Computed values

When orthorhombic bismuth oxysulfide in Pnnm is calculated with r²SCAN+rVV10, the bulk elastic modulus is 67 GPa.
We ran r²SCAN+rVV10 on LiHg2GaS4 in I-4 and found that its net magnetic moment μ is 0.00 μ_B/atom.